At the PBEsol level, Zr₃HfN₄ (space group R3̄m, rhombohedral) shows an a-axis lattice constant of 3.209 angstrom and a unit-cell parameter c of 31.45 angstrom. According to PBEsol, In₂O₃ (space group Pbcn, orthorhombic) (remark: doubtful) has a hole effective mass (harmonic mean over directions) of 2.166 m0. At the SevenNet-l3i5+D3(BJ) (machine-learned potential) level, a (110) slab of NaCl-type CaSe (10.5 Å film) shows a surface formation energy of 1.04 J m⁻². At the PBE level, a (111) surface slab of Au (about 12 Å thick) shows a density of states within about 0.2 eV of the Fermi energy of 0.298 states/eV per atom.